DFT results

Within r2SCAN+rVV10, a C atom (in C6H16MoN3; bonded to 3 H and C; one of 3 alike) of the adsorbed product of the step O-Mo(NtBu)2(NMe2)* → O-Mo(NtBu)(NMe2)(NH)* + Me2C=CH2 (earlier: Mo(NtBu)2(NMe2)2 binds at O-H and loses NMe2 as HNMe2) on α-cristobalite SiO2(101) with 4.9 single silanols per nm² (coverage 0.61 per nm²) (remark: the product may have lower forms) is found to have a C–H bond length of 1.09 Å, a C-C bond distance of 1.53 Å and a vertical distance above the highest heavy atom of the adsorbate-free surface of 3.1 Å.